First-principles data

With r2SCAN, we obtain for the Vac_{Si}⁰ defect in GdFeSi (No. 129) (24-atom supercell) a density of states within about 0.4 eV of the Fermi level of 0.766 states/eV per atom, a spin polarisation near the Fermi level of -30.60 %, a net spin moment of the cell of 80.64 μB and a largest spin moment on one atom of 7.313 μB.
With PBEsol, we obtain for Li2SnS2Se (No. 36) a mean electron mass of 0.41 electron masses.
With MS-B86bl, we obtain for the Hf2Fe3Sn (10-10) surface (No. 194) (8.8 Å slab) (remark: doubtful: it includes the strain energy of another functional's geometry) a surface energy of 2.41 J/m².
With rVV10, we obtain for the Ge_{Ga} defect (site 4 of 7) in ordered Ga0.875Al0.125Se0.875S0.125 (No. 156) (1 out of 21) (remark: doubtful) a net spin moment of the cell of 0.249 μB and a largest spin moment on one atom of 0.034 μB.
Calculations on Pb2CdSeTe2 (No. 12) with PBEsol yield a volume of 29.7 Å³ per atom.
Calculations on the Bi_{Sn} defect (site 2 of 2) in CdSn3Se4 (No. 123) (1 out of 12) with r2SCAN yield a density of states within about 0.4 eV of the Fermi level of 0.175 states/eV per atom.
With PBEsol, we obtain for the Fe_{Cu} defect in delafossite LaCuO2 (No. 166) (1 out of 8) a net spin moment of the cell of 3 μB and a largest spin moment on one atom of 2.502 μB.
Calculations on the Al_{As}⁰ defect in ordered In0.5Al0.5As0.5Sb0.5 (No. 156) (36-atom supercell) with LDA (remark: doubtful) yield a net spin moment of the cell of 0.241 μB and a largest spin moment on one atom of 0.056 μB.
Calculations on the ordered Cd0.6Hg0.2Zn0.2S (11-20) surface (No. 160) (8.1 Å slab) with PBEsol yield a surface energy of 0.36 J/m².
Calculations on VPt8 (No. 139) with HSE06 yield a volume of 14.8 Å³ per atom.
Calculations on Te substituting for Cu in delafossite ScCuO2 (R-3m) (1 in 7) with r2SCAN+rVV10 yield a net spin moment of the cell of 1 μB and a largest spin moment on one atom of 0.121 μB.
Calculations on BaRh2B2 (I4/mmm) with rMS-RPBEl yield a density of states within about 0.2 eV of the Fermi level of 0.239 states/eV per atom.
Calculations on the (11-20) surface of Cs5AuAs2 (R-3m) (9.2 Å film) with r2SCAN yield an electron affinity of 1.73 eV.
Experiment gives MgO (Fm-3m) a mean surface energy of 1 J/m² (298 K, in vacuum or inert gas). With TM, we obtain for the (11-20) surface of MgO (P63mc) (4.9 Å film) (remark: doubtful: it includes the strain energy of another functional's geometry) a surface energy of 1.59 J/m².
With LDA, we obtain for the Co_{Si}⁰ defect in CoNi3Si8 (No. 69) (24-atom supercell, elemental reference states) (remark: doubtful: it includes the strain energy of another functional's geometry) a defect formation energy of 0.89 eV.
Calculations on a neutral Se vacancy (site 2 of 2) in Cd4Se3Te (Amm2) (32-atom cell, from the pure elements) with HSE06 (remark: doubtful: it includes the strain energy of another functional's geometry) yield a defect formation energy of 2.94 eV.
With PBEsol, we obtain for the HfNb6Mo2 (100) surface (No. 12) (9.8 Å slab) a surface energy of 3.03 J/m².
Calculations on Ba substituting for Cs (site 2 of 2) in Cs2Sn2O3 (R-3m) (6.25% Ba) with HSE06 yield a calculated widest gap near the Fermi level of 1.507 eV and a calculated gap between filled and empty levels of 0.000 eV.
With N12, we obtain for the Mn_{P}⁰ defect in CaMnRhP2 (No. 119) (25-atom supercell, elemental reference states) (remark: doubtful: it includes the strain energy of another functional's geometry) a defect formation energy of 4.32 eV.
Calculations on ordered W0.625Mo0.375 (No. 123) with HSE12s yield a calculated band gap of 0.00 eV.
Calculations on the Y3ScAg2 (110) surface (No. 123) (10.1 Å slab) with r2SCAN yield a surface energy of 1.03 J/m².
Calculations on YNbN2 (Pnma) with r2SCAN yield a lattice constant a of 5.659 Å, a lattice constant b of 3.249 Å and a lattice constant c of 10.96 Å.
Calculations on the Cu_{Mg} defect (next to 2 S and 2 Te) in Mg3Zn3S2Te4 (No. 1) (1 out of 9) with AM05 (remark: doubtful: it includes the strain energy of another functional's geometry) yield a substitution energy of 2.70 eV.
Calculations on the Vac_{Te}⁰ defect (6-fold site) in a sheet of Te2Se (48-atom supercell) with LDA (remark: doubtful: the cells may differ in a second way, such as a distortion that only some of them made, so their differences needn't come from the stated change) yield an electron affinity of 5.03 eV.
With SOGGA, we obtain for ordered In0.5Ga0.5As0.75Sb0.25 (No. 42) a calculated gap between filled and empty levels of 0.149 eV.
With PBEsol, we obtain for the ordered CdS0.25Se0.5Te0.25 (100) surface (No. 121) (15.3 Å slab) (remark: doubtful: the cell's symmetry or starting geometry may have kept it from a lower structure) a surface energy of 0.67 J/m².
With PBEsol, we obtain for Pt4Zn3Au (No. 42) a longitudinal speed of sound in a polycrystal of 3.932 km/s, a transverse speed of sound in a polycrystal of 1.618 km/s and an elastic Debye temperature of 222.5 K.
With GAM, we obtain for ordered In0.5Ga0.5S0.5Te0.5 (No. 6) a calculated widest gap near the Fermi level of 1.037 eV and a calculated gap between filled and empty levels of 1.037 eV.
Calculations on a neutral Se vacancy (3-fold site) in a sheet of Mg2Al2S2Se3 (36-atom cell) with LDA yield an electron affinity of 4.51 eV.
With PBEsol, we obtain for the Vac_{Zn}⁰ defect (5-fold site) in Ca3Cu3Zn8 (No. 12) (28-atom supercell) a density of states within about 0.4 eV of the Fermi level of 0.439 states/eV per atom.
Calculations on SnBi2As (No. 12) with PBEsol yield a density of states within about 0.4 eV of the Fermi level of 0.536 states/eV per atom.
With PBEsol, we obtain for the (010) surface of ScPdAu4 (C2/m) (12.9 Å film) a surface energy of 1.38 J/m².